DFT results

theta-TaN (#187)
functional: GGA-PBEsol
density of states within about 0.2 eV of the Fermi energy: 0.036 states/eV per atom
G_H: 255.9 GPa
Young's modulus E in the Hill approximation: 622.2 GPa
c11: 673.2 GPa
c12: 219.1 GPa
c13: 162.1 GPa
measured: TaN (hexagonal): Young's modulus 590 GPa

W2CSi (#166), on the lattice of Ta2CSi
functional: GGA-PBE
density of states within about 0.2 eV of the Fermi energy: 0.703 states/eV per atom
average band velocity magnitude at E_F: 3.880 10⁵ m/s

MoSiC2 (#156)
functional: GGA-PBE
density of states within about 0.2 eV of the Fermi energy: 0.447 states/eV per atom

MnRuPtPd (#47), on the lattice of MnFePtPd
functional: DFT-LDA
density of states within about 0.2 eV of the Fermi energy: 1.018 states/eV per atom
average band velocity magnitude at E_F: 3.533 10⁵ m/s
electron spin polarization in an energy window around E_F: 35.14 %
highest spin moment of any atom: 2.685 μ_B

Ta2VSi6 (#21)
functional: GGA-PBEsol
density of states within about 0.2 eV of the Fermi energy: 0.418 states/eV per atom

TiNb2TaC4 (#10), +2.4% uniaxial strain along [010]
functional: GGA-PBEsol
density of states within about 0.2 eV of the Fermi energy: 0.350 states/eV per atom
elastic strain energy: 9.450 meV atom⁻¹
σ_uniaxial (tensile > 0): 11.37 GPa

W3Ni2 (I4/mmm)
functional: PW91
remark: doubtful
density of states within about 0.2 eV of the Fermi energy: 0.371 states/eV per atom

Ti4InAlC2 (#187)
functional: GGA-PBE
density of states within about 0.2 eV of the Fermi energy: 0.329 states/eV per atom

Zn2Ge (#227)
functional: GGA-PBEsol
density of states within about 0.2 eV of the Fermi energy: 0.352 states/eV per atom

HfZrN2 (#51), -1.2% biaxial strain in the (010) plane
functional: GGA-PBE
density of states within about 0.2 eV of the Fermi energy: 0.259 states/eV per atom
elastic strain energy: 6.340 meV atom⁻¹
average in-plane normal stress (+ tensile, − compressive): -6.997 GPa

VSnS3Se (#156)
functional: GGA-PBE
density of states within about 0.2 eV of the Fermi energy: 0.395 states/eV per atom
electron spin polarization in an energy window around E_F: 75.31 %
highest spin moment of any atom: 1.161 μ_B

PtPdSi2 (Pmn21), +3% uniaxial strain along [010], other dimensions held
functional: GGA-PBEsol
density of states within about 0.2 eV of the Fermi energy: 0.241 states/eV per atom
elastic strain energy: 10.61 meV atom⁻¹
σ_uniaxial (tensile > 0): 7.415 GPa

Eu2CdZn (#123), at 1 GPa
functional: LDA (VWN)
remark: doubtful
density of states within about 0.2 eV of the Fermi energy: 1.274 states/eV per atom
average band velocity magnitude at E_F: 2.314 10⁵ m/s
electron spin polarization in an energy window around E_F: 61.77 %

rutile TaO2
functional: rSCAN
density of states within about 0.2 eV of the Fermi energy: 0.373 states/eV per atom

CoMoSi4 (#65)
functional: r²SCAN
density of states within about 0.2 eV of the Fermi energy: 0.396 states/eV per atom
electron spin polarization in an energy window around E_F: -11.31 %
highest spin moment of any atom: 1.453 μ_B

Nb4CAs3 (Pmmm)
functional: GGA-PBEsol
density of states within about 0.2 eV of the Fermi energy: 0.760 states/eV per atom

Ti3Pb (P63/mmc), +3.6% biaxial strain in the (0001) plane
functional: GGA-PBEsol
density of states within about 0.2 eV of the Fermi energy: 1.296 states/eV per atom
elastic strain energy: 25.80 meV atom⁻¹
average in-plane normal stress (+ tensile, − compressive): 6.011 GPa

PtFe (#221)
functional: RPBE
remark: not the ground state
density of states within about 0.2 eV of the Fermi energy: 1.359 states/eV per atom
average band velocity magnitude at E_F: 3.056 10⁵ m/s
electron spin polarization in an energy window around E_F: -79.69 %
highest spin moment of any atom: 3.054 μ_B
measured: PtFe (CuAuI type, P4/mmm): ordered moment 2.8 μB (for Fe, 300 K, ordered, moment parallel to c, neutron diffraction)

Hf2Ta3C5 (#166), +2% biaxial strain in the (0001) plane
functional: GGA-PBEsol
density of states within about 0.2 eV of the Fermi energy: 0.286 states/eV per atom
elastic strain energy: 17.07 meV atom⁻¹
average in-plane normal stress (+ tensile, − compressive): 11.68 GPa

HfNb2O6 (#164)
functional: RPBE
remark: doubtful
density of states within about 0.2 eV of the Fermi energy: 0.254 states/eV per atom

FeCoPtNi (#47), +1% biaxial strain in the (001) plane
functional: GGA-PBE
density of states within about 0.2 eV of the Fermi energy: 0.734 states/eV per atom
average band velocity magnitude at E_F: 3.598 10⁵ m/s
electron spin polarization in an energy window around E_F: -52.83 %
highest spin moment of any atom: 2.915 μ_B
elastic strain energy: 2.241 meV atom⁻¹
average in-plane normal stress (+ tensile, − compressive): 2.981 GPa

Ag2HN (#160)
functional: r²SCAN
density of states within about 0.2 eV of the Fermi energy: 0.155 states/eV per atom
average band velocity magnitude at E_F: 2.240 10⁵ m/s

YbHfWO6 (#99)
functional: GGA-PBEsol
remark: 4f levels left out
density of states within about 0.2 eV of the Fermi energy: 0.690 states/eV per atom

NbGe2 (#139)
functional: rSCAN
density of states within about 0.2 eV of the Fermi energy: 0.284 states/eV per atom
average band velocity magnitude at E_F: 7.523 10⁵ m/s

CrMoC2 (#166), at 9 GPa
functional: GGA-PBE
density of states within about 0.2 eV of the Fermi energy: 0.516 states/eV per atom
average band velocity magnitude at E_F: 3.744 10⁵ m/s
electron spin polarization in an energy window around E_F: 27.94 %
highest spin moment of any atom: 1.750 μ_B

Nb2CAs MAX phase (#194), +1.5% biaxial strain in the (0001) plane, other dimensions held
functional: LDA (VWN)
density of states within about 0.2 eV of the Fermi energy: 0.350 states/eV per atom

WTiO4 (#65), +3.6% shear strain between [100] and [001]
functional: r²SCAN
density of states within about 0.2 eV of the Fermi energy: 0.609 states/eV per atom

PbSi2Ge3 (#119)
functional: GGA-PBE
remark: doubtful
density of states within about 0.2 eV of the Fermi energy: 0.059 states/eV per atom

ScNbPS2 (#160), -0.5% biaxial strain in the (0001) plane
functional: r²SCAN
density of states within about 0.2 eV of the Fermi energy: 0.423 states/eV per atom

MoZrN2 (#123)
functional: PW91
density of states within about 0.2 eV of the Fermi energy: 0.619 states/eV per atom
average band velocity magnitude at E_F: 4.953 10⁵ m/s

AgInSn (Cm)
functional: DFT-LDA
remark: doubtful
density of states within about 0.2 eV of the Fermi energy: 0.352 states/eV per atom

Fe2Ni (#225)
functional: revPBE
density of states within about 0.2 eV of the Fermi energy: 1.157 states/eV per atom
average band velocity magnitude at E_F: 2.511 10⁵ m/s
electron spin polarization in an energy window around E_F: -78.07 %
highest spin moment of any atom: 2.892 μ_B